Computed values

Task: estimate the HSE12s result for CrNiP in Pnma, #62 (remark: not the ground state).
Answer: density of states N(E) averaged over approximately E_F ± 0.4 eV 0.140 states/eV per atom, spin polarisation in the vicinity of the Fermi level 39.78 % and largest atomic spin magnetic moment 3.249 Bohr magnetons

Q: What does rVV10 give for a (100)-oriented U2Ir2Sn surface in P4/mbm, #127 (3.8 Å thick film) (remark: doubtful)?
A: The vacuum work function is 3.3 eV.

Task: estimate the r2SCAN+D3(BJ)+SOC result for La3Ga6SiGe5 in R3, #146 (remark: doubtful: it includes the strain energy of another functional's geometry).
Answer: formation energy per atom -0.5 eV atom⁻¹

Q: What does DFT-PBEsol give for molybdenum on the titanium site (14-fold site) in Ti3MnRh2 in P4/mmm, #123 (1 of 12 replaced)?
A: The substitution energy is 1.5 eV.

Q: What does HSE12s give for tin on the iron site in SrAcFeO4 in I4mm, #107 (1 of 5 replaced)?
A: The net μ_spin per cell is 19 Bohr magnetons and the largest atomic spin magnetic moment is 4.090 Bohr magnetons.

Q: What does optB88-vdW give for the (010) surface of GeS2 in Fdd2 (15.0 Å film)?
A: The IP is 6.4 eV.

Q: What does HISS give for a (001)-oriented NpSi surface in Cmcm, #63 (17.0 Å thick film)?
A: The calculated bandgap energy is 0.0 eV.

Task: estimate the DFT-PBEsol result for titanium on the chromium site in YCr2O6 in P-31m, #162 (1 of 6 replaced).
Answer: substitution energy -3.2 eV

Task: estimate the DFT-PBEsol result for the (11-20) surface of FrLuSe2 in R-3m (6.2 Å film).
Answer: calculated E_g^dir 1.407 eV

Task: estimate the PBEsol+D3 result for a (010)-oriented ordered Mg0.5Hg0.5S surface in Cm, #8 (8.2 Å thick film).
Answer: electron affinity (EA) 4.4 eV

Q: What does DFT (r2SCAN) give for the neutral nickel vacancy (site 4 of 4) in La3Ni8Sn in Cm, #8 (36-atom simulation cell)?
A: The mean outward relaxation of the nearest neighbours around the defect is 0.002 Å and the displacement d_max of the most displaced host atom is 0.499 Å.

Q: What does DFT (LDA) give for a (110)-oriented Pb2CdSeTe2 surface in C2/m, #12 (8.3 Å thick film) (remark: doubtful: it includes the strain energy of another functional's geometry)?
A: The surface energy per unit area is 0.4 J m⁻².

In experiments on bulk MoAl2 (phase not stated), the band gap is 0 eV (metallic, no gap).
Task: estimate the r2SCAN+D3(BJ) result for a (001)-oriented MoAl2 surface in Cmcm, #63 (5.5 Å thick film).
Answer: calculated bandgap energy 0.0 eV

Task: estimate the PBEsol+D3(BJ) result for the (100) surface of BaSe2S in P-421m (14.1 Å film).
Answer: electron affinity (EA) 4.0 eV

Q: What does hybrid DFT (HSE06) give for MgLa2HfO6 in P2_1/c, #14?
A: The calculated largest energy gap near the Fermi level is 6.193 eV and the calculated energy gap between occupied and unoccupied states is 6.193 eV.

Task: estimate the MACE-MPA-0 (machine-learned potential) result for YZrCu4Si4 in P4/mmm, #123.
Answer: G_VRH 69.76 GPa, Hill-averaged Young's modulus 177.8 GPa, C11 209.4 GPa, C12 67.89 GPa, C13 98.04 GPa and C33 243.8 GPa